NiSbSe4 (space group C2/m, #12), at 2 gigapascals
functional: rVV10
density of states within about 0.2 eV of the Fermi energy: 0.591 states/eV per atom

Sr4PdAu3 (space group Pmm2, #25), +1.5% strain along [001], no Poisson relaxation
functional: PBEsol
theoretical bandgap: 0.0 eV